Computed values

NiP6Pt2 in #147; r²SCAN; formation energy: -0.65 eV per atom
IrTe2 in P-3m1; r²SCAN; density: 9.88 g/cm³; energy above competing phases: 37 meV/atom; cohesive energy: 4.20 eV/atom; states at Fermi level: 0.60 per eV per atom [lab value: density = 10.3 g/cm³ (X-ray density)]
cinnabar-type HgSe, hydrogen interstitial; r2SCAN, against HSE06's band edges (remark: relaxed again to a volume 11% larger than its try's); defect's donor level, below the conduction-band bottom: 0.21 eV; defect's acceptor level, above the valence-band top: 1.56 eV; defect's deepest level, from the nearer band edge: 0.21 eV; formation energy of interstitial H⁺ at the valence-band top: 0.33 eV
Ti2RuO6 in Cmmm; r²SCAN; density: 5.15 g/cm³; energy above competing phases: 33 meV/atom; cohesive energy: 6.22 eV/atom; states at Fermi level: 0.22 per eV per atom
FNa3Po in #221; HSE06; calculated band gap: 2.26 eV
AlGa2InO6 in #33; r2SCAN+rVV10; mean electron effective mass: 0.29 electron masses
Ba3Ca3CuSb2 in #189; r²SCAN; bulk modulus: 29 GPa
(20-21) NaTaTe2 surface in #194; r2SCAN+rVV10 (remark: perhaps lowered by a distortion); surface energy: 0.52 J/m²